Computed values

r2SCAN+rVV10 run on Ca2ZnN2(001) [I4/mmm]/BaTiO3(100) [P4mm] interface finished: work of separation per unit area = 1.53 J m-2, shortest interatomic distance across the interface = 1.90 Å, interface dipole = -3.19 eV
r2SCAN+rVV10 with HSE06 band edges run on MgTi2O5(110) [Cmcm] on Al2O3(01-12) [R-3c] finished: VBO (MgTi2O5 − Al2O3) = -0.0202 eV, CBO (MgTi2O5 − Al2O3) = -3.77 eV
r2SCAN run on Y7Rh3 intermetallic [P6_3mc, no. 186] finished: largest atomic magnetic moment = 0.07 μ_B, volume magnetization μ_0M = 0.01 T, absolute DOS spin polarization at E_F = 8 %
r2SCAN+rVV10 run on Al(110) [Fm-3m]/PbZrO3(001) [Pbam] interface (remark: this method failed a lab check: work of separation) finished: work of separation per unit area = 1.38 J m-2
HSE06 + spin-orbit coupling run on junction between Cd0.3125Mg0.6875S and Al0.4375Ga0.5625As, pseudomorphic on Ge(110) finished: VBO (Cd0.3125Mg0.6875S − Al0.4375Ga0.5625As) = -1.98 eV, calculated band gap E_g of Cd0.3125Mg0.6875S = 3.52 eV, calculated band gap E_g of Al0.4375Ga0.5625As = 1.92 eV
r2SCAN+rVV10 run on TbAs(100) [Fm-3m]/Cu(110) [Fm-3m] interface, lattice match 4 finished: work of separation per unit area = 1.81 J m-2, shortest interatomic distance across the interface = 2.31 Å, Φ(TbAs) − Φ(Cu) = -0.599 eV
r2SCAN+rVV10 with HSE06 band edges run on Pm-3m LaZn(110) on P-4m2 CdZnTe2(100) [zincblende (110)], fit 3 (remark: this method failed a lab check: a barrier's change between two metals on one substrate) finished: Φ_Bn = 0.514 eV, Φ_Bp = 1.02 eV
r2SCAN+rVV10 run on Pt(100) [Fm-3m]/Cu3NbSe4(100) [P-43m] interface finished: shortest interatomic distance across the interface = 2.40 Å, interface dipole = 0.798 eV
r2SCAN+rVV10 run on Pnma IrGe(011) on Pnma YCrO3(001) (remark: this method failed a lab check: work of separation) finished: work of separation per unit area = 1.66 J m-2
r2SCAN+rVV10 run on ScAl3(110) [Pm-3m]/Cu2GeSe3(010) [Cc] interface (remark: this method failed a lab check: work of separation) finished: work of separation per unit area = 1.89 J m-2
r2SCAN+rVV10 with HSE06 band edges run on Fm-3m Rh(100) on Fd-3m MgRh2O4(100) (remark: this method failed a lab check: a barrier's change between two metals on one substrate) finished: Φ_Bn = 1.72 eV, Φ_Bp = 1.39 eV
r2SCAN+rVV10 run on Au(111) [Fm-3m]/KNO3(11-20) [R3m] interface finished: shortest interatomic distance across the interface = 2.75 Å, interface dipole = 0.598 eV